Relaxed structures from a DFT study of Mg on Hf's site near the interface of monoclinic HfO2(001) on amorphous SiO2

They can include metastable forms and reference structures, such as a clean host or a free molecule. Learned potentials proposed many of the starting structures, and made any amorphous part.

A periodic cell (Hf49MgO178Si39), relaxed in r2SCAN:
267
Lattice="11.4649 0 0 0.1224 11.5557 0 0 0 26.6217" pbc="T T T"
O 3.453 11.189 0.036
O 10.558 1.788 0.096
O 0.561 4.007 0.082
O 6.27 3.979 0.142
O 1.065 6.648 0.055
O 2.95 8.506 0.101
O 8.002 8.856 0.152
O 2.792 2.164 0.406
O 0.668 9.26 0.502
O 9.755 5.296 0.583
O 7.471 0.181 0.679
Hf 5.692 11.302 0.699
O 5.776 6.781 0.766
O 3.522 4.854 0.956
Hf 10.066 9.007 0.977
Mg 3.888 7.083 1.073
Hf 0.837 2.206 1.23
Hf 4.811 3.126 1.173
Hf 7.77 4.551 1.164
Hf 9.146 0.801 1.39
Hf 2.445 10.026 1.524
Hf 0.251 5.582 1.58
O 1.223 0.274 1.749
Hf 6.91 7.931 1.695
O 8.349 2.743 1.761
O 5.814 9.621 1.847
O 10.74 7.355 2.012
O 5.504 1.472 2.304
O 10.166 10.717 2.386
O 7.866 6.143 2.522
O 0.985 3.734 2.566
O 3.331 8.393 2.613
O 10.845 1.745 2.731
O 6.288 4.07 2.704
O 8.72 8.667 2.733
O 3.922 11.014 2.719
O 1.788 6.205 2.856
O 3.598 3.009 3.035
O 8.185 0.606 3.283
O 10.437 5.128 3.265
O 1.279 9.729 3.271
O 5.941 7.589 3.523
Hf 7.158 2.34 3.615
Hf 0.376 11.55 3.626
Hf 9.561 6.962 3.71
Hf 4.865 9.363 3.731
Hf 2.557 4.592 3.831
Hf 3.998 1.139 3.922
Hf 10.856 3.349 4.142
Hf 6.347 5.693 4.141
Hf 1.828 7.929 4.122
Hf 8.711 10.321 4.07
O 1.972 0.862 4.342
O 4.325 5.415 4.4
O 6.694 10.07 4.404
O 8.863 3.071 4.473
O 11.29 7.55 4.579
O 5.867 1.349 4.965
O 10.583 10.56 5.032
O 1.298 3.653 5.138
O 8.256 5.939 5.129
O 3.692 8.25 5.169
O 11.19 1.469 5.334
O 6.609 3.797 5.326
O 4.389 10.756 5.31
O 8.992 8.395 5.37
O 2.087 6.073 5.453
O 3.601 2.154 5.789
O 1.402 8.987 5.908
O 8.305 11.304 5.909
O 10.507 4.369 5.978
O 5.984 6.567 6.045
Hf 1.619 1.742 6.27
Hf 8.489 4.075 6.328
Hf 10.885 8.629 6.329
Hf 6.302 10.975 6.251
Hf 3.964 6.372 6.371
Hf 9.926 0.425 6.691
Hf 5.332 2.764 6.668
Hf 3.142 9.666 6.724
Hf 0.766 5.077 6.818
Hf 7.727 7.356 6.768
O 2.177 11.469 7.018
O 8.978 2.242 7.103
O 4.378 4.539 7.116
O 6.716 9.129 7.06
O 11.328 6.87 7.245
O 6.219 1.064 7.606
O 10.902 10.287 7.63
O 1.663 3.353 7.711
O 8.592 5.66 7.768
O 4.021 7.96 7.76
O 0.116 1.292 7.944
O 4.801 10.53 7.909
O 7.02 3.641 7.96
O 2.462 5.922 8.048
O 9.359 8.204 8.03
O 8.835 0.09 8.499
O 4.266 2.42 8.486
O 2.029 9.312 8.49
O 11.172 4.721 8.642
O 6.681 7.046 8.671
Hf 7.921 1.882 8.873
Hf 5.678 8.815 8.922
Hf 1.101 11.117 8.866
Hf 3.332 4.212 8.959
Hf 10.229 6.531 9.076
Hf 4.707 0.604 9.256
Hf 9.387 9.846 9.339
Hf 0.171 2.892 9.368
Hf 7.115 5.215 9.415
Hf 2.498 7.564 9.444
O 2.715 0.254 9.663
O 7.4 9.543 9.708
O 5.106 4.897 9.838
O 9.642 2.442 9.853
O 0.531 7.124 9.911
O 6.591 0.849 10.214
O 11.265 10.138 10.189
O 2.037 3.177 10.303
O 8.972 5.377 10.389
O 4.435 7.74 10.382
O 0.473 1 10.54
O 7.338 3.298 10.51
O 5.139 10.235 10.492
O 2.836 5.602 10.621
O 9.689 7.919 10.733
O 4.323 1.619 11.055
O 2.109 8.857 11.097
O 8.964 10.972 11.114
O 11.258 3.857 11.261
Hf 2.324 1.215 11.529
O 6.724 6.129 11.517
Hf 9.218 3.637 11.579
Hf 4.715 5.925 11.607
Hf 7.058 10.47 11.581
Hf 0.11 8.264 11.703
Hf 6.135 2.204 11.764
Hf 10.747 11.552 11.813
Hf 3.854 9.474 11.885
Hf 1.563 4.59 12.02
O 5.01 3.854 12.449
Hf 8.403 7.046 12.407
O 7.532 8.78 12.373
O 3.022 11.148 12.356
O 1.457 6.875 12.535
O 10.979 9.849 12.693
O 9.633 1.663 12.787
O 7.201 0.679 12.851
O 2.548 2.893 12.862
O 7.604 3.083 13.031
O 3.995 7.73 13
O 0.677 0.646 13.147
O 9.353 4.952 13.085
O 5.452 10.512 13.063
O 3.292 5.401 13.237
O 10.479 7.09 13.19
Si 4.017 3.12 13.536
O 4.764 1.599 13.621
Si 8.239 1.712 13.629
O 0.485 4.792 13.648
Si 2.705 6.884 13.562
Si 10.595 5.591 13.933
Si 5.01 0.035 14.229
O 1.56 9.781 14.239
O 8.031 6.954 14.389
Si 0.793 11.252 14.447
O 4.002 3.643 15.021
O 2.253 7.357 15.045
O 10.75 11 15.049
O 3.911 10.995 15.066
O 8.18 1.671 15.253
O 6.13 0.207 15.369
O 10.405 5.386 15.531
Si 1.551 8.746 15.506
O 8.884 9.13 15.617
O 1.495 0.358 15.699
Si 8.179 7.659 15.818
O 11.461 8.6 15.906
Si 10.311 9.759 16.01
Si 6.884 1.339 16.222
Si 2.868 11.052 16.283
O 5.968 2.666 16.473
Si 4.594 3.54 16.506
O 6.739 7.786 16.527
O 2.398 9.531 16.655
O 4.816 5.061 16.984
O 9.022 6.888 16.997
Si 10.245 5.844 17.069
O 3.411 2.864 17.366
O 10.273 10.308 17.515
O 3.361 0.226 17.572
O 0.129 6.574 17.585
O 7.241 0.716 17.669
O 4.507 7.654 17.682
Si 6 8.295 17.856
O 6.24 9.886 17.871
Si 4.15 6.105 18.031
O 2.565 5.907 18.12
O 10.002 4.659 18.193
Si 2.991 1.628 18.301
O 1.421 1.641 18.651
Si 7.013 11.046 18.697
Si 1.173 6.353 18.787
Si 10.046 10.54 19.083
O 6.471 7.776 19.341
O 8.437 10.597 19.351
O 10.668 0.351 19.5
O 4.811 5.742 19.462
O 3.913 1.739 19.604
O 1.369 7.71 19.625
Si 10.663 4.367 19.675
Si 0.336 1.444 19.845
O 0.59 5.196 19.756
O 5.947 11.424 19.85
O 10.753 9.345 19.928
O 10.992 2.825 19.983
Si 5.987 6.518 20.242
O 7.265 5.57 20.446
O 1.816 10.14 20.429
Si 0.749 8.908 20.493
Si 4.783 0.834 20.609
O 9.699 4.84 20.886
O 1.165 1.008 21.191
O 5.76 1.855 21.37
O 3.674 0.033 21.512
Si 8.279 5.051 21.589
Si 2.197 11.251 21.564
O 5.352 6.849 21.718
O 0.61 8.463 22.049
O 7.645 3.648 22.155
O 5.051 4.226 22.193
Si 6.158 3.035 22.365
Si 5.028 5.722 22.838
O 8.383 6.177 22.771
O 1.756 10.605 23.004
Si 0.808 9.316 23.413
O 3.681 5.973 23.688
O 6.059 2.307 23.82
O 10.832 9.792 23.945
O 6.156 5.686 23.982
Si 7.499 6.535 24.097
O 10.097 0.675 24.315
O 7.16 8.084 24.334
O 11.279 2.929 24.419
O 3.55 1.243 24.526
O 1.792 4.56 24.474
O 8.316 10.342 24.493
O 1.421 8.4 24.591
Si 4.847 2.187 24.845
O 10.77 5.452 24.767
Si 9.839 10.722 24.794
Si 3.28 4.944 24.869
O 4.212 3.66 25.021
Si 0.356 4.288 25.105
Si 11.112 1.537 25.185
Si 7.326 9.364 25.332
O 8.24 5.94 25.413
O 1.125 0.901 25.556
O 5.978 10.145 25.711
Si 9.797 6.194 25.827
Si 2.733 0.933 25.908
O 10.145 7.736 25.982
Si 1.458 8.135 26.193
O 5.275 1.642 26.314
O 3.528 5.67 26.34
O 10.028 10.741 26.409

A periodic cell (Hf49MgO178Si39), relaxed in r2SCAN:
267
Lattice="11.4649 0 0 0.1224 11.5557 0 0 0 26.6217" pbc="T T T"
O 10.474 1.706 0.074
O 0.465 3.968 0.055
O 3.445 11.196 0.052
O 6.006 3.943 0.209
O 7.967 8.903 0.168
O 1.231 9.092 0.31
O 2.762 2.202 0.537
O 7.521 0.2 0.621
O 9.593 5.294 0.625
Hf 5.727 11.391 0.677
O 5.996 6.544 0.82
Hf 9.955 8.993 0.947
Hf 7.481 4.71 1.135
Hf 0.754 2.212 1.217
Mg 4.016 6.654 1.207
Hf 4.619 3.148 1.416
Hf 9.046 0.987 1.497
Hf 0.131 5.565 1.588
Hf 2.403 10.138 1.607
Hf 6.887 7.964 1.74
O 1.177 0.297 1.798
O 8.209 2.841 1.782
O 3.597 4.85 1.818
O 5.776 9.644 1.792
O 10.687 7.402 1.985
O 10.079 10.751 2.331
O 5.489 1.453 2.377
O 3.292 8.387 2.416
O 0.907 3.746 2.537
O 7.829 6.178 2.628
O 10.788 1.772 2.738
O 8.638 8.679 2.722
O 6.206 4.117 2.781
O 1.612 6.268 2.837
O 3.89 10.997 2.78
O 1.206 9.736 3.247
O 8.128 0.656 3.336
O 3.504 2.815 3.279
O 10.393 5.163 3.298
O 5.813 7.564 3.454
Hf 0.184 0.021 3.661
Hf 7.104 2.408 3.67
Hf 2.633 4.638 3.667
Hf 9.514 6.976 3.732
Hf 4.814 9.35 3.709
Hf 3.979 1.049 4.064
Hf 1.76 7.92 4.081
Hf 8.658 10.342 4.068
Hf 10.862 3.384 4.167
Hf 6.332 5.71 4.206
O 1.922 0.761 4.42
O 6.642 10.052 4.392
O 8.844 3.098 4.494
O 4.321 5.404 4.492
O 11.243 7.583 4.573
O 5.866 1.355 5.042
O 10.532 10.564 5.019
O 1.304 3.641 5.113
O 3.627 8.259 5.096
O 8.241 5.954 5.184
O 11.132 1.474 5.328
O 4.375 10.722 5.341
O 6.587 3.815 5.366
O 2.056 6.099 5.417
O 8.95 8.411 5.368
O 3.586 2.028 5.939
O 1.362 8.993 5.896
O 8.271 11.289 5.916
O 10.499 4.373 5.995
O 5.952 6.636 6.052
Hf 1.576 1.746 6.286
Hf 10.859 8.627 6.338
Hf 6.274 10.97 6.282
Hf 8.482 4.073 6.353
Hf 3.919 6.362 6.367
Hf 9.889 0.425 6.702
Hf 5.312 2.758 6.72
Hf 3.092 9.661 6.721
Hf 0.783 5.071 6.787
Hf 7.713 7.362 6.801
O 2.13 11.451 7.042
O 8.949 2.234 7.116
O 4.361 4.544 7.139
O 6.712 9.141 7.086
O 11.309 6.863 7.232
O 10.874 10.29 7.63
O 6.205 1.048 7.65
O 1.655 3.357 7.721
O 3.994 7.974 7.741
O 8.573 5.658 7.795
O 0.09 1.301 7.941
O 4.774 10.531 7.923
O 7.007 3.636 7.984
O 2.442 5.926 8.044
O 9.348 8.2 8.039
O 8.815 0.087 8.514
O 1.994 9.303 8.497
O 4.29 2.445 8.554
O 11.163 4.719 8.636
O 6.657 7.045 8.682
Hf 7.9 1.879 8.896
Hf 5.654 8.819 8.929
Hf 1.081 11.12 8.87
Hf 3.316 4.217 8.98
Hf 10.226 6.516 9.074
Hf 4.696 0.6 9.28
Hf 0.16 2.9 9.371
Hf 7.096 5.217 9.436
Hf 2.481 7.565 9.447
Hf 9.371 9.841 9.351
O 2.698 0.258 9.666
O 7.383 9.537 9.721
O 9.629 2.448 9.852
O 5.088 4.904 9.86
O 0.522 7.111 9.921
O 6.584 0.841 10.246
O 11.249 10.13 10.194
O 2.022 3.176 10.312
O 8.957 5.379 10.402
O 4.416 7.74 10.381
O 0.452 0.995 10.54
O 7.321 3.296 10.528
O 5.126 10.235 10.505
O 2.819 5.602 10.642
O 9.68 7.911 10.743
O 4.311 1.61 11.08
O 2.098 8.845 11.107
O 8.96 10.958 11.133
O 11.247 3.864 11.266
Hf 2.305 1.212 11.53
O 6.706 6.126 11.523
Hf 9.205 3.625 11.58
Hf 4.699 5.925 11.628
Hf 7.05 10.459 11.596
Hf 0.104 8.246 11.714
Hf 6.123 2.196 11.788
Hf 10.747 11.534 11.824
Hf 3.843 9.469 11.893
Hf 1.547 4.59 12.041
Hf 8.403 7.034 12.388
O 7.52 8.766 12.378
O 3.016 11.145 12.355
O 5 3.857 12.481
O 1.451 6.874 12.57
O 11 9.835 12.705
O 9.634 1.654 12.784
O 7.202 0.665 12.872
O 2.535 2.889 12.859
O 7.603 3.07 13.045
O 3.992 7.722 13.006
O 0.694 0.666 13.139
O 9.33 4.948 13.07
O 5.447 10.505 13.079
O 10.474 7.073 13.201
O 3.279 5.399 13.277
Si 3.997 3.106 13.546
O 4.779 1.599 13.62
Si 8.246 1.7 13.636
Si 2.702 6.89 13.592
O 0.462 4.783 13.669
Si 10.562 5.569 13.939
Si 5.028 0.042 14.236
O 1.585 9.825 14.266
O 8.058 6.946 14.375
Si 0.827 11.298 14.457
O 10.773 11.049 15.024
O 3.906 3.551 15.053
O 2.27 7.405 15.071
O 3.92 11.038 15.081
O 8.206 1.661 15.26
O 6.145 0.215 15.381
O 10.311 5.306 15.524
Si 1.585 8.802 15.54
O 8.934 9.15 15.554
O 1.513 0.412 15.717
Si 8.227 7.687 15.779
O 11.5 8.675 15.972
Si 10.329 9.817 15.991
Si 6.897 1.359 16.221
Si 2.894 11.118 16.308
O 5.998 2.705 16.423
Si 4.619 3.568 16.488
O 6.779 7.859 16.46
O 2.436 9.594 16.685
O 4.847 5.128 16.825
Si 10.24 5.824 17.05
O 9.072 6.936 16.978
O 0.209 6.463 17.438
O 3.521 2.956 17.494
O 10.213 10.423 17.469
O 3.409 0.311 17.579
O 7.223 0.767 17.689
O 4.562 7.686 17.664
Si 6.059 8.327 17.808
Si 4.222 6.119 17.948
O 6.267 9.92 17.89
O 2.646 5.888 18.102
O 9.983 4.717 18.253
Si 3.065 1.689 18.367
O 1.49 1.705 18.695
Si 1.222 6.354 18.68
Si 7.026 11.088 18.716
Si 10.055 10.623 19.048
O 6.615 7.741 19.234
O 4.965 5.684 19.318
O 1.395 7.792 19.373
O 8.458 10.67 19.37
O 10.699 0.422 19.471
O 3.962 1.752 19.694
Si 10.697 4.429 19.716
O 0.61 5.29 19.738
O 10.78 9.399 19.833
Si 0.377 1.491 19.861
O 5.973 11.44 19.887
O 11.061 2.889 20.011
Si 6.113 6.484 20.115
Si 0.788 8.926 20.324
O 1.842 10.168 20.335
O 7.366 5.529 20.405
Si 4.808 0.812 20.69
O 9.769 4.865 20.976
O 1.178 0.995 21.207
O 5.42 6.878 21.545
Si 2.199 11.218 21.534
O 3.801 11.539 21.538
O 5.772 1.761 21.559
Si 8.309 5.032 21.618
O 0.681 8.357 21.84
O 5.14 4.251 22.037
O 7.684 3.619 22.176
Si 6.177 3.051 22.409
Si 4.995 5.756 22.626
O 8.285 6.161 22.805
O 1.738 10.491 22.932
O 3.508 5.927 23.214
Si 0.784 9.177 23.228
O 10.768 9.63 23.66
O 5.987 2.558 23.948
O 5.952 5.839 23.923
Si 7.371 6.557 24.101
O 10.254 0.537 24.259
O 11.303 2.869 24.409
O 1.603 4.789 24.398
O 7.141 8.124 24.354
O 1.335 8.204 24.397
O 8.379 10.355 24.513
O 3.474 1.44 24.577
Si 3.131 5.167 24.585
Si 9.96 10.573 24.68
O 10.539 5.33 24.769
Si 4.746 2.433 24.947
O 4.008 3.893 25.009
Si 0.25 4.284 25.085
Si 11.124 1.482 25.191
Si 7.333 9.421 25.321
O 8.061 5.912 25.431
O 1.141 0.959 25.693
O 5.995 10.225 25.681
Si 9.638 6.135 25.843
O 3.517 6.128 25.903
Si 2.767 1.004 25.982
O 3.209 7.566 26.037
O 10.046 7.67 25.979
Si 1.502 7.841 25.96
O 10.342 10.442 26.237
O 5.127 1.702 26.358
O 0.921 6.495 26.57

A periodic cell (Hf49MgO178Si39, charge -1, net moment 1 μB), relaxed in r2SCAN:
267
Lattice="11.4649 0 0 0.1224 11.5557 0 0 0 26.6217" pbc="T T T"
O 0.987 6.704 0.046
O 3.425 11.285 0.021
O 10.418 1.794 0.051
O 2.905 8.612 0.146
Mg 4.611 5.728 0.246
O 7.912 8.97 0.191
O 5.864 4.099 0.251
O 2.73 2.254 0.526
O 0.525 9.432 0.548
O 7.399 0.23 0.637
O 9.535 5.272 0.564
O 6.298 6.552 0.593
Hf 5.615 11.328 0.663
Hf 9.981 8.977 0.975
Hf 0.706 2.209 1.198
Hf 7.516 4.669 1.174
Hf 9.023 0.873 1.426
Hf 4.586 3.04 1.467
Hf 2.362 10.014 1.526
Hf 0.161 5.615 1.55
O 8.164 2.784 1.737
O 3.613 4.817 1.703
Hf 6.88 7.967 1.746
O 1.149 0.309 1.755
O 5.714 9.605 1.775
O 10.621 7.347 2.001
O 5.464 1.401 2.403
O 10.026 10.727 2.392
O 0.902 3.754 2.494
O 7.8 6.116 2.644
O 10.754 1.773 2.711
O 3.173 8.499 2.717
O 8.607 8.641 2.741
O 3.857 11.006 2.716
O 6.2 4.073 2.797
O 1.562 6.264 2.874
O 8.113 0.629 3.312
O 3.478 2.801 3.263
O 10.373 5.137 3.265
O 1.119 9.735 3.254
O 5.802 7.54 3.442
Hf 2.643 4.667 3.587
Hf 0.304 11.548 3.618
Hf 7.118 2.366 3.662
Hf 9.504 6.938 3.741
Hf 4.756 9.326 3.702
Hf 3.959 1.008 4.044
Hf 10.868 3.376 4.132
Hf 1.763 7.94 4.126
Hf 8.646 10.326 4.08
Hf 6.305 5.691 4.207
O 1.908 0.759 4.412
O 6.631 10.049 4.397
O 8.84 3.089 4.484
O 4.303 5.38 4.496
O 11.209 7.581 4.587
O 5.856 1.336 5.042
O 10.519 10.565 5.046
O 1.31 3.657 5.077
O 8.226 5.939 5.195
O 3.66 8.236 5.213
O 11.124 1.482 5.326
O 4.343 10.723 5.327
O 6.586 3.795 5.377
O 2.052 6.11 5.436
O 8.926 8.406 5.389
O 3.58 2.023 5.929
O 1.352 9.005 5.922
O 8.259 11.3 5.924
O 10.497 4.375 5.977
O 5.947 6.615 6.065
Hf 1.572 1.746 6.258
Hf 8.482 4.065 6.341
Hf 10.842 8.63 6.335
Hf 6.266 10.962 6.257
Hf 3.908 6.364 6.376
Hf 9.895 0.422 6.689
Hf 5.303 2.744 6.705
Hf 3.095 9.653 6.744
Hf 0.78 5.068 6.76
Hf 7.703 7.352 6.799
O 2.126 11.455 7.048
O 8.951 2.231 7.118
O 4.361 4.531 7.147
O 6.699 9.131 7.094
O 11.305 6.861 7.239
O 10.87 10.29 7.647
O 6.202 1.043 7.654
O 1.648 3.359 7.707
O 8.574 5.651 7.806
O 3.991 7.958 7.799
O 0.085 1.302 7.944
O 4.77 10.526 7.924
O 7.009 3.631 7.992
O 9.345 8.198 8.047
O 2.439 5.92 8.053
O 8.818 0.086 8.52
O 1.991 9.3 8.516
O 4.28 2.432 8.551
O 11.155 4.713 8.632
O 6.659 7.039 8.7
Hf 7.902 1.874 8.887
Hf 5.659 8.812 8.931
Hf 1.079 11.121 8.863
Hf 3.318 4.208 8.967
Hf 10.234 6.514 9.065
Hf 4.703 0.595 9.273
Hf 9.379 9.842 9.347
Hf 0.16 2.899 9.358
Hf 7.101 5.205 9.431
Hf 2.494 7.557 9.451
O 2.704 0.246 9.671
O 7.391 9.537 9.725
O 9.63 2.449 9.861
O 5.091 4.895 9.866
O 0.528 7.105 9.93
O 6.589 0.834 10.25
O 11.256 10.123 10.208
O 2.02 3.169 10.305
O 8.957 5.389 10.429
O 4.426 7.732 10.409
O 0.455 0.99 10.544
O 7.326 3.292 10.533
O 5.132 10.229 10.511
O 2.823 5.596 10.646
O 9.687 7.913 10.745
O 4.317 1.611 11.077
O 2.106 8.844 11.118
O 8.967 10.954 11.143
O 11.252 3.867 11.266
Hf 2.314 1.201 11.518
O 6.709 6.114 11.537
Hf 9.213 3.626 11.582
Hf 4.707 5.921 11.627
Hf 7.059 10.448 11.596
Hf 0.115 8.249 11.711
Hf 6.13 2.189 11.785
Hf 10.753 11.526 11.827
Hf 3.85 9.462 11.899
Hf 1.554 4.582 12.029
Hf 8.421 7.019 12.36
O 7.532 8.751 12.375
O 3.031 11.145 12.368
O 5.006 3.842 12.499
O 1.463 6.881 12.583
O 11.01 9.834 12.724
O 9.64 1.644 12.799
O 2.534 2.879 12.846
O 7.204 0.659 12.88
O 7.606 3.066 13.047
O 4.006 7.722 13.023
O 9.355 4.92 13.103
O 5.461 10.487 13.092
O 0.694 0.657 13.151
O 10.488 7.06 13.183
O 3.291 5.392 13.283
Si 3.992 3.081 13.54
O 4.776 1.578 13.618
Si 8.248 1.698 13.638
Si 2.718 6.883 13.597
O 0.487 4.776 13.671
Si 10.591 5.57 13.942
Si 5.032 0.029 14.239
O 1.606 9.821 14.276
O 8.088 6.928 14.36
Si 0.837 11.289 14.465
O 3.862 3.484 15.06
O 2.303 7.397 15.085
O 3.936 11.013 15.1
O 10.797 11.031 15.07
O 8.201 1.67 15.267
O 6.142 0.223 15.392
O 10.397 5.362 15.547
Si 1.607 8.791 15.54
O 8.955 9.128 15.575
O 1.532 0.415 15.717
Si 8.229 7.668 15.761
O 11.519 8.631 15.945
Si 10.358 9.777 16.009
Si 6.891 1.371 16.225
Si 2.903 11.117 16.317
O 5.991 2.722 16.43
O 6.763 7.868 16.397
Si 4.597 3.568 16.478
O 4.774 5.151 16.747
O 2.429 9.597 16.701
O 9.024 6.896 16.985
Si 10.245 5.843 17.077
O 3.535 2.971 17.533
O 10.273 10.326 17.515
O 3.422 0.316 17.586
O 0.148 6.559 17.563
O 4.568 7.703 17.644
O 7.219 0.772 17.694
Si 6.079 8.314 17.77
Si 4.195 6.138 17.899
O 6.306 9.901 17.89
O 2.617 5.965 18.097
O 10.014 4.684 18.24
Si 3.099 1.688 18.396
O 1.529 1.702 18.747
Si 7.05 11.08 18.715
Si 1.207 6.37 18.757
Si 10.089 10.582 19.083
O 4.968 5.644 19.231
O 6.665 7.671 19.156
O 8.486 10.675 19.366
O 10.752 0.379 19.478
O 1.374 7.74 19.576
O 4.02 1.741 19.709
Si 10.713 4.389 19.708
O 0.649 5.21 19.74
Si 0.403 1.465 19.895
O 10.772 9.378 19.934
O 5.995 11.41 19.893
O 11.048 2.845 20.024
Si 6.142 6.412 20.021
O 7.367 5.414 20.295
O 1.839 10.14 20.438
Si 0.767 8.914 20.483
Si 4.847 0.788 20.71
O 9.78 4.864 20.951
O 1.197 0.985 21.251
O 5.453 6.833 21.442
O 5.829 1.702 21.599
Si 8.299 5.007 21.554
Si 2.225 11.215 21.604
O 3.827 11.533 21.554
O 5.223 4.214 21.951
O 0.636 8.426 22.021
O 7.734 3.589 22.169
Si 6.226 3.023 22.41
Si 4.993 5.715 22.514
O 8.185 6.199 22.664
O 3.456 5.787 22.964
O 1.812 10.528 23.03
Si 0.922 9.189 23.429
O 5.871 5.897 23.864
O 5.982 2.618 23.963
Si 7.335 6.567 24.017
O 10.974 9.627 24.058
O 1.557 4.684 24.243
O 10.222 0.549 24.257
O 11.158 2.923 24.37
Si 3.049 5.178 24.404
O 7.119 8.117 24.353
O 1.658 8.181 24.445
O 8.413 10.284 24.478
O 3.448 1.553 24.578
O 10.6 5.451 24.748
Si 9.948 10.617 24.797
Si 4.732 2.515 24.966
O 4.026 4.016 24.989
Si 0.215 4.307 25.034
Si 11.056 1.546 25.176
O 8.078 5.815 25.238
Si 7.322 9.418 25.329
O 3.248 6.368 25.514
O 5.977 10.244 25.627
O 1.096 1.056 25.656
Si 9.58 6.144 25.798
Si 2.092 7.569 25.897
Si 2.724 1.073 25.968
O 9.904 7.68 26.004
O 5.129 1.778 26.367
O 10.08 10.703 26.412
O 0.489 4.034 26.617
